Calculated properties

According to r²SCAN+rVV10, a sheet of ordered AlTe₀.₅Se₀.₅ [R3m, #160] (1 layer) (remark: doubtful) has an IP of 5.45 eV.
At the GGA-PBEsol level, the (110) surface of GeSiO4 [C2221] (15.2 Å film) shows an IP of 8.26 eV.
According to vdW-DF-cx, a (100)-oriented surface of TiO₂(B) (11.6 Å film) (remark: doubtful: a label or description may not fit the structure that was computed) has an IP of 5.87 eV. Experimentally, TiO2 (anatase, I41/amd) has an ionisation energy of 7.3 eV (valence band maximum relative to vacuum).
At the GGA-PBE level, cuprite-type Ag₂O(111) [Pn3̄m, #224] (10.7 Å film) shows an IP of 4.85 eV.
At the revTPSS level, the (010) surface of Ga2AlAs3 [Imm2] (6.1 Å film) shows an IP of 5.29 eV.
According to PBE+D3(BJ), MgO(001) (4.2 Å film) has an IP of 5.28 eV. Experimentally, MgO (Fm-3m) has an ionisation energy of 6.7 eV (MIES).
At the MS2 level, orthorhombic perovskite ScAlO₃(001) (9.9 Å film) shows an IP of 6.47 eV.
At the HSE level, the (11-20) surface of AgBiS2 [R-3m] (8.3 Å film) shows an IP of 5.65 eV.